Simulation summary

surface-bound BN(C(CH₃)(NCH(CH₃)₂))(CH(CH₃)₂) on the Cu(111) slab; rev-vdW-DF2 (remark: this method missed its lab check); formation energy referenced to gas-phase BH₃, NH₃, CH₄ and H₂ 4.86 eV